According to PBEsol, YScAgCu (No. 99) has an average volume per atom of 20 A^3/atom.